DFT results

With r2SCAN, we obtain for tetragonal Ba2SeH2 [#139] an electron band mass of 0.50 m₀.
Calculations on trigonal zinc mercury sulfide (Zn5Hg3S8) [#156] with AM05 yield an electron band mass of 0.10 m₀.